DFT results

crystal; symmetry; case; functional; remark; result
Cu4Ni3; C2/m; (001) facet, 10.4 Å thick film; r2SCAN+rVV10; -; total magnetic moment per atom 0.23 μ_B/atom
Mg3SSe2; Cc; substitutional Cl impurity at the S site, 1 in every 6 substituted; r2SCAN meta-GGA; -; "lattice parameter a 7.168 Å; cell length b 12.42 Å; lattice constant c 7.168 Å; average of the 4 shortest interatomic distances from the doping site 2.650 Å; volumetric strain based on volume per atom 0.575 %"
In2Li3; R-3m; (10-11) facet, 7.8 Å thick film; GGA-PBEsol; -; "mean nearest-neighbour (NN) spacing 2.872 Å; film thickness (nucleus to nucleus) 7.534 Å; minimum atomic pair distance r_min 2.794 Å"
Ag5NaAs2S8; Pm; -; GGA-PBEsol; doubtful; absorption index k at 589 nm 0.718